DFT results

formula & symmetry & system & functional & remark & surface energy σ [J m-2] \\
\hline
ScHfP2 & R-3m & (10-10) surface, 5.3 Å film & r²SCAN+SOC & doubtful: it includes the strain energy of another functional's geometry & 2.1 \\
NiBi3 & Pnma & (010) surface, 10.2 Å film & HSE06 hybrid DFT & doubtful: it includes the strain energy of another functional's geometry & 0.5 \\
Co-Pd compound CoPd$_{3}$ & R$\bar{3}$m, #166 & (11$\bar{2}$0) face, 6.7 Å film & MEAM (force field) & - & 1.9 \\
Mg4ZrAg5 & P4/mmm & (110) surface, 9.0 Å film & DFT (PBEsol) & - & 1.1 \\
Ba-Zn-Al compound Ba$_{2}$ZnAl & R3m, #160 & (11$\bar{2}$0) face, 4.5 Å film & r2SCAN meta-GGA & - & 0.5 \\
Al$_{2}$AsGa$_{2}$Sb$_{3}$(010) surface & Cm, #8 & 8.5 Å film & HSE06 hybrid DFT & - & 0.6 \\
FeBi2F8 & C2/m & (010) surface, 3.7 Å film & HISS & doubtful: it includes the strain energy of another functional's geometry & 0.3 \\
calcium platinum phosphide CaPtP & P6$_{3}$/mmc, #194 & (11$\bar{2}$0) face, 8.0 Å film & mBEEF & doubtful: it includes the strain energy of another functional's geometry & 1.2 \\